We ran r2SCAN+rVV10 on MoSi2(001)/GaF3(11-20), coincidence cell 2 (remark: this method failed a lab check: work of separation) and found that its interface separation energy is 1.39 J m⁻².

We ran r2SCAN+rVV10 on K(110)/ZrSi2(021), coincidence cell 4 and found that its interface separation energy is 1.01 J m⁻², its shortest nearest-neighbor distance across the interface is 3.23 Å and its interfacial contact potential is -2.52 eV.

When Pm(0001)/AlN(0001)A, coincidence cell 2 is calculated with r2SCAN+rVV10 (remark: this method failed a lab check: work of separation), the interface separation energy is 3.20 J m⁻².

When MgF2(101)/Mg2Sn(111) is calculated with r2SCAN+rVV10, the interface separation energy is 0.554 J m⁻², the shortest nearest-neighbor distance across the interface is 2.05 Å and the dipole-induced potential shift at the interface is -0.675 eV.

We ran r2SCAN+rVV10 on LiCl(100)/Li2Te(110) and found that its interface separation energy is 0.216 J m⁻², its shortest nearest-neighbor distance across the interface is 2.42 Å and its dipole-induced potential shift at the interface is -0.304 eV.

We ran r2SCAN+rVV10 on Fm-3m BaS(100) on P63/mmc BN(0001) and found that its interface separation energy is 0.332 J m⁻², its shortest nearest-neighbor distance across the interface is 3.49 Å and its dipole-induced potential shift at the interface is 0.222 eV.

When W2C(101)/HfPdSn(110) is calculated with r2SCAN+rVV10 (remark: this method failed a lab check: work of separation), the interface separation energy is 3.72 J m⁻².

When Si(110)/triclinic HfZrO4(001) [baddeleyite (001)] is calculated with r2SCAN+rVV10, the interface separation energy is 1.85 J m⁻² and the shortest nearest-neighbor distance across the interface is 1.70 Å.

We ran r2SCAN+rVV10 on Ag(111)/GaP(111)B (remark: this method failed a lab check: work of separation) and found that its interface separation energy is 1.45 J m⁻².

When TiN(100)/Ni3C(10-14) is calculated with r2SCAN+rVV10, the interface separation energy is 3.03 J m⁻², the shortest nearest-neighbor distance across the interface is 1.82 Å and the interfacial contact potential is -1.48 eV.

When NaH(100)/Sr4As2O(001) is calculated with r2SCAN+rVV10, the interface separation energy is 0.382 J m⁻², the shortest nearest-neighbor distance across the interface is 2.64 Å and the dipole-induced potential shift at the interface is -0.222 eV.

When CaO(100)/BaS3(001) is calculated with r2SCAN+rVV10, the interface separation energy is 0.247 J m⁻², the shortest nearest-neighbor distance across the interface is 3.09 Å and the dipole-induced potential shift at the interface is -0.168 eV.

We ran r2SCAN+rVV10 on Fm-3m KCl(100) on Fm-3m LiH(100), fit 2 and found that its interface separation energy is 0.229 J m⁻², its shortest nearest-neighbor distance across the interface is 2.82 Å and its dipole-induced potential shift at the interface is -0.712 eV.

We ran r2SCAN+rVV10 on GaSb(110)/CuInTe2(110) and found that its interface separation energy is 1.10 J m⁻², its shortest nearest-neighbor distance across the interface is 2.53 Å and its dipole-induced potential shift at the interface is -0.0286 eV.

We ran r2SCAN+rVV10 on CoO(100)/NiO(100) and found that its interface separation energy is 2.36 J m⁻², its shortest nearest-neighbor distance across the interface is 2.11 Å and its dipole-induced potential shift at the interface is -0.243 eV.

When TiN(100)/TaB(001) is calculated with r2SCAN+rVV10, the interface separation energy is 2.32 J m⁻², the shortest nearest-neighbor distance across the interface is 2.19 Å and the interfacial contact potential is -0.863 eV.